First-principles data

reaction Ru(PhEt)(chd)* → Ru(cyclo[C(CHCH3)CHCHCHCHCH])(chd)* + H* on Ru(0001) precovered with 5.0 H per nm², 1.59 nm² cell, PhEt: ethylbenzene, chd: 1,3-cyclohexadiene by r²SCAN+rVV10//rev-vdW-DF2 (remark: the same calculation in rev-vdW-DF2 missed its lab check on clean surfaces' barriers; the search may have missed a lower arrangement of the layer; any barrier to entering the layer is left out) -> apparent activation energy relative to the gas-phase reactant -1.98 eV